At the GGA-PBEsol level, GaIn3O6 (R3) shows a calculated smallest direct gap of 1.173 eV.